First-principles data

Formula	Space group	Functional	Average volume per atom [Å3/atom]
Ti2Al3	Fdd2	r²SCAN	16.0
Sr₂MgAg₃Zn₄	#115	r²SCAN	22.0
WRhB	#63	r²SCAN	11.6
LaY3Cr4O12	Pm	r2SCAN+U	11.2
Pd₉Au₂Zn	#123	r²SCAN	15.2
CaCuNiF₆	#102	r2SCAN+U	12.6
RbK2OBr	P4/mmm	r2SCAN+rVV10	28.9
Sm₂Pd₂Cd	#127	r²SCAN	22.8